crystal; space group; method; result
C6H13NO4; P2/c; r2SCAN+rVV10; "n(C 2p) per atom summed over filled states 2.7; mean energy of the filled carbon 2p states measured from the valence band edge -4.76 eV; n(H 1s) per atom summed over filled states 0.6; mean energy of the filled hydrogen 1s states measured from the valence band edge -5.14 eV; n(O 2p) per atom summed over filled states 4.7; mean energy of the filled oxygen 2p states measured from the valence band edge -3.43 eV"
Y8SeS3; R-3m; r2SCAN+rVV10; "n(Y 4d) per atom summed over filled states 2.1; mean energy of the filled yttrium 4d states measured from the Fermi level -2.34 eV; n(Se 4p) per atom summed over filled states 4.5; mean energy of the filled selenium 4p states measured from the Fermi level -5.18 eV; n(S 3p) per atom summed over filled states 4.6; mean energy of the filled sulfur 3p states measured from the Fermi level -5.47 eV"
Mn2Pd8Sb; C2/m; r²SCAN; "n(Sb 5p) per atom summed over filled states 3.2; mean energy of the filled antimony 5p states measured from the Fermi level -4.70 eV"
Tl2AgCaCl5; Cmc21; r2SCAN+rVV10; "n(Tl 6s) per atom summed over filled states 1.9; mean energy of the filled thallium 6s states measured from the valence band edge -3.26 eV; n(Tl 6p) per atom summed over filled states 0.8; n(Ag 4d) per atom summed over filled states 9.9; mean energy of the filled silver 4d states measured from the valence band edge -1.72 eV; n(Cl 3p) per atom summed over filled states 5.6"
CuIn2F8; C2/m; r2SCAN+U; "n(F 2p) per atom summed over filled states 5.6; mean energy of the filled fluorine 2p states measured from the valence band edge -2.78 eV"
Cs2SnPo3; C2/m; r2SCAN+rVV10; "n(Po 6p) per atom summed over filled states 4.6; mean energy of the filled polonium 6p states measured from the valence band edge -1.38 eV"
Ba3Ir2Si4; C2/m; r²SCAN; "n(Ba 5p) per atom summed over filled states 6.0; mean energy of the filled barium 5p states measured from the Fermi level -13.76 eV; n(Ir 5d) per atom summed over filled states 8.2; mean energy of the filled iridium 5d states measured from the Fermi level -3.10 eV; n(Si 3p) per atom summed over filled states 3.2; mean energy of the filled silicon 3p states measured from the Fermi level -3.11 eV"
C11H21N3; Cc; r2SCAN+rVV10; "n(C 2p) per atom summed over filled states 2.8; mean energy of the filled carbon 2p states measured from the valence band edge -6.10 eV; n(H 1s) per atom summed over filled states 0.6; mean energy of the filled hydrogen 1s states measured from the valence band edge -6.04 eV; n(N 2p) per atom summed over filled states 3.4; mean energy of the filled nitrogen 2p states measured from the valence band edge -5.08 eV"
Rh3PtGa2; Pmc21; r²SCAN; "n(Rh 4d) per atom summed over filled states 8.3; mean energy of the filled rhodium 4d states measured from the Fermi level -2.48 eV; n(Pt 5d) per atom summed over filled states 8.9; mean energy of the filled platinum 5d states measured from the Fermi level -3.59 eV; n(Ga 4s) per atom summed over filled states 1.1; mean energy of the filled gallium 4s states measured from the Fermi level -7.41 eV"
Pb2NiPdO6; R3; r2SCAN+U; "n(Pd 4d) per atom summed over filled states 7.9; mean energy of the filled palladium 4d states measured from the valence band edge -4.46 eV; n(O 2p) per atom summed over filled states 4.9; mean energy of the filled oxygen 2p states measured from the valence band edge -3.64 eV"
Mn2VSbO6; P21/c; r2SCAN+U; "n(Sb 5p) per atom summed over filled states 1.1; mean energy of the filled antimony 5p states measured from the valence band edge -6.36 eV; n(O 2p) per atom summed over filled states 5.1; mean energy of the filled oxygen 2p states measured from the valence band edge -4.09 eV"
Tc(CO)3(OH)·H2O; I-4; r2SCAN+rVV10; "n(O 2p) per atom summed over filled states 4.7; mean energy of the filled oxygen 2p states measured from the valence band edge -5.08 eV"
ZnMnGa4Se8; P-4; r2SCAN+rVV10; "n(Ga 4p) per atom summed over filled states 1.7; n(Se 4p) per atom summed over filled states 4.6; mean energy of the filled selenium 4p states measured from the valence band edge -2.41 eV"
VGaAl2; I4/mmm; r²SCAN; "n(V 3d) per atom summed over filled states 4.2; mean energy of the filled vanadium 3d states measured from the Fermi level -1.57 eV; n(Ga 4s) per atom summed over filled states 1.1; mean energy of the filled gallium 4s states measured from the Fermi level -6.64 eV; n(Ga 4p) per atom summed over filled states 2.2; mean energy of the filled gallium 4p states measured from the Fermi level -4.32 eV"
Rb2PaCl7; C2/c; r2SCAN+rVV10; "n(Rb 4p) per atom summed over filled states 6.0; mean energy of the filled rubidium 4p states measured from the valence band edge -8.79 eV; n(Pa 6d) per atom summed over filled states 2.5; n(Pa 5f) per atom summed over filled states 1.5; mean energy of the filled protactinium 5f states measured from the valence band edge -1.49 eV; n(Cl 3p) per atom summed over filled states 5.4"
Al2Ge2O7; P21/c; r²SCAN; "n(Al 3p) per atom summed over filled states 0.6; mean energy of the filled aluminum 3p states measured from the valence band edge -3.73 eV; n(Ge 4s) per atom summed over filled states 0.5; mean energy of the filled germanium 4s states measured from the valence band edge -7.63 eV; n(Ge 4p) per atom summed over filled states 1.0; mean energy of the filled germanium 4p states measured from the valence band edge -4.37 eV"